Simulation summary

compound	case	method	remark	result
Si vacancy near the Si₂N₂O/Si(001) interface	depth 5.2 Å in Si (interface 1), site coordinated by 4 Si	DFT-HSE06	one site in one model; a nearby site is lower; a lower state of another sort isn't counted; this method missed its lab check	vertical level above valence band of Si (charge 0 to -1) 1.24 eV; relaxation energy after the vertical transition (charge 0 to -1) 0.27 eV; vertical level above valence band of Si (charge -1 to 0) 0.70 eV; relaxation energy after the vertical transition (charge -1 to 0) 0.27 eV; mass-weighted displacement ΔQ between the charge states (0/-1) 3.2 amu^½ Å
interstitial Fe atom close to the interface between SiO₂ and Si(001) (model no. 2)	1.5 Å into Si, measured from interface 1, 4 O bonds (q = +2), 6 Si bonds (q = -2)	DFT-HSE06	one site in one model; one charge is only metastable; includes a wider rearrangement of the stack; the defect moves or rebonds away from this site; includes rebonding	vertical level above valence band of Si (charge -1 to 0) 0.99 eV; relaxation energy after the vertical transition (charge -1 to 0) 0.77 eV; mass-weighted displacement ΔQ between the charge states (0/-1) 16.0 amu^½ Å